DFT results

When Si2Cl6 adsorbed on amorphous SiO2 with 4.1×10¹⁴ OH/cm² (1.45 nm² supercell, gas pressure 10 Pa) is calculated with transition-state theory on r2SCAN+rVV10 (remark: not checked against measurements; one patch of a glass that a learned potential made; the slab has a lower form), the log10 of the fractional coverage of physisorbed or chemisorbed intact molecules in equilibrium with the gas at 250 °C, not counting reactions is -6.5.